First-principles data

Formula; Case; Method; Remark; Result
cubic diamond (C); substitutional silver dopant, charge -2, spin 1/2, about Cs symmetry, nucleus: C with 4 C at 1.52 to 1.55 Å, 2.31 Å from the atom with the most spin; DD-PBE0 on HSE06 geometries; -; "carbon-13 contact hyperfine coupling 29.1 MHz; ¹³C anisotropic hyperfine parameter b (A∥ = a + 2b) 2.90 MHz; local spin population from Voronoi analysis 0.025 electrons"
4H-SiC; carbon-on-silicon antisite next to a native carbon interstitial, 4H polytype, charge -1, spin 1/2, on the quasi-cubic site of Si, about Cs symmetry, nucleus: C with 1 C at 1.54 Å and 3 Si at 1.88 to 1.99 Å, 1.54 Å from the atom with the most spin; r2SCAN on HSE06 geometries; in a test radical the isotropic part was over 25% off the all-electron value; "carbon-13 contact hyperfine coupling -17.7 MHz; ¹³C anisotropic hyperfine parameter b (A∥ = a + 2b) 2.08 MHz"